DFT results

We ran evGW0@PBEsol on NaBiAg2Cl6 (R3, #146) (at 6 GPa) and found that its calculated Eg (direct) is 4.905 eV.

When Mn4CoPdNi2 (Cmmm) (at 10 GPa) is calculated with PBEsol+DMFT, the calculated band gap is 0.00 eV.

When CaPtN (P4_2/mmc, #131) (using the BaPtN cell parameters) is calculated with DFT (PBEsol), the mean density of states in a window of roughly ±0.2 eV centred on EF is 0.304 states/eV per atom, the G_VRH is 23.34 GPa, the polycrystalline Young's modulus (Hill) is 61.21 GPa, the C11 is 213.7 GPa, the C12 is 57.22 GPa and the C13 is 3.70 GPa.

We ran r²SCAN+D3(BJ) on C2N2O3 (Pnma, #62) and found that its G_VRH is 4.95 GPa, its polycrystalline Young's modulus (Hill) is 12.82 GPa and its Poisson's ratio νH in the Hill approximation is 0.294.

When Hf2Co3Si (P6_3/mmc, #194) is calculated with MACE-MPA-0 (machine-learned potential), the enthalpy of formation is -0.63 eV per atom.

We ran HSE06+D3(BJ) on NbSn2Se6 (C2/m, #12) (at 2 GPa) and found that its calculated band gap is 0.00 eV.

When FeSi-type ruthenium monosilicide (+2.4% [110] uniaxial strain) is calculated with r2SCAN meta-GGA, the atomic volume is 13.2 Å^3/atom.

We ran DFT (PBEsol) on SrFeRuO6 (P-31m, #162) (remark: doubtful: the run may have ended in a false, metastable or unconverged electronic or spin state) and found that its mean density of states in a window of roughly ±0.4 eV centred on EF is 0.441 states/eV per atom and its degree of spin polarisation around EF is -20.32 %.

When AuCuZn2 (Pmmn, #59) (under biaxial strain of -2.4% in the (001) plane, other dimensions fixed) is calculated with DFT (PBEsol) (remark: without LO-TO splitting), the ω_max(Γ) is 235 cm⁻¹.

When Hf7Mo (P4/mmm, #123) is calculated with r2SCAN meta-GGA, the atomic volume is 21.5 Å^3/atom.

When Cu2SnTe3 (Imm2, #44) is calculated with HISS, the atomic volume is 28.7 Å^3/atom.

We ran r2SCAN meta-GGA on VAu2 (Cmcm, #63) and found that its mean density of states in a window of roughly ±0.4 eV centred on EF is 0.566 states/eV per atom and its maximum atom-resolved spin moment is 2.171 μ_B.

When Sr4AgCu3 (Pmm2) (+0.5% uniaxial strain along [100]) is calculated with BEEF-vdW, the mean density of states in a window of roughly ±0.2 eV centred on EF is 0.572 states/eV per atom.

We ran GFN1-xTB (tight binding) on ordered Ga0.8Al0.2As (I-4, #82) (under biaxial strain of +1.5% in the (001) plane, other dimensions fixed) and found that its E_strain is 3.766 meV/atom and its average in-plane stress (tensile positive) is 1.709 GPa.

When MgSb2 (Cmce, #64) is calculated with LAK, the calculated band gap is 0.00 eV.

When CaAgBi (P6_3mc, #186) (at 6 GPa) is calculated with r²SCANh, the atomic volume is 24.0 Å^3/atom.

We ran SevenNet-0 (machine-learned potential) on Hf2CrPt (P4/mmm, #123) (remark: doubtful: it relaxed to a cell whose proportions differ from the given one's by over 8%) and found that its atomic volume is 17.5 Å^3/atom.

We ran r2SCAN meta-GGA on ScHfCoZn (P4mm, #99) and found that its atomic volume is 17.0 Å^3/atom.

We ran r2SCAN meta-GGA on InSbTe2 (C2/m) (at 4 GPa) and found that its mass density is 6.896 g/cm3, its average nearest-neighbor distance is 3.086 angstrom, its minimum first-shell distance around Te is 3.066 angstrom and its dilatation ΔV/V is -21.67 %.

When MoNi5 (P-62m, #189) (at 20 GPa) is calculated with r2SCAN meta-GGA, the atomic volume is 10.4 Å^3/atom.

We ran r2SCAN meta-GGA on ordered In0.25Al0.75As0.25Sb0.75 (Pmm2, #25) and found that its S-wave velocity of the polycrystalline material is 2.625 km/s and its Debye temperature from elastic constants is 282.8 K.

When SnNi5 (P-62m, #189) is calculated with HSE06 hybrid DFT (remark: doubtful: the cell isn't fully relaxed), the mean density of states in a window of roughly ±0.2 eV centred on EF is 0.315 states/eV per atom, the degree of spin polarisation around EF is -13.98 % and the maximum atom-resolved spin moment is 0.850 μ_B.

We ran r2SCAN meta-GGA on Sc3BiN (Pm-3m, #221) and found that its atomic volume is 18.1 Å^3/atom.

We ran r²SCAN+D3(BJ) on C20Cl14N4 (P-1, #2) (at 3 GPa) and found that its electron effective mass m* is 1.69 m₀.